Simulation summary

ZnAl₂SiAs₄ (I4̄2m, #121) (temperature: 300, grain: 20) was studied in DFT-r2SCAN, where its c-axis κ_lat at 300 K from first-principles Boltzmann transport (r²SCAN) equals 30.71 W m-1 K-1.